Computed values

According to HSE, interstitial cobalt in cubic Sc$_{2}$O$_{3}$ (remark: a lower state may be missing; a further charge may be stable; this method missed its lab check) has a q$_{max}$ (stable charge states) of 3 e.
According to r2SCAN with HSE06 band edges, interstitial hydrogen in Al$_{8}$SbAs$_{7}$ (space group F-43m) (ordered alloy) (remark: a lower state may be missing) has a q$_{max}$ (stable charge states) of 1 e and a lowest stable defect charge state of -1 e.